crystal, symmetry, functional, spectral reflectance R(λ) at 450 nm [%], spectral reflectance R(λ) at 550 nm [%], spectral reflectance R(λ) at 633 nm [%], spectral reflectance R(λ) at 650 nm [%]
Cu2Cd Laves phase, P63/mmc, r2SCAN meta-GGA, 64, 76, 83, 84
YTiCo2, "P4/mmm, no. 123", r2SCAN meta-GGA, 52, 52, 52, 51
Y3Ag2Al9, "Immm, no. 71", r2SCAN meta-GGA, 59, 60, 60, 59
BaSr2CaAg, P4/mmm, r2SCAN meta-GGA, 45, 55, 56, 58